- (100)-oriented Ti₅InBi₂ surface in I4/mcm, 10.6 Å film: DFT (r2SCAN) work function 4.16 eV
- Sr₄In₃AuN₄ in I4mm: vdW-DF-C09 density of states within about 0.4 eV of the Fermi level 0.372 states/eV per atom